gas-phase ligand exchange between TiI4 and Al(CH3)3 to form Ti(CH3)I3 and Al(CH3)2I was studied in ωB97X-D3(BJ), where its entropy of the singlet transition state for step 1 of 2 relative to the separated reactants at 298 K and 1 bar equals -172.7 J/(mol K) and its zero-point correction to the barrier measured from the separated reactants for step 1 of 2 on the singlet pathway equals 4.8 kJ/mol.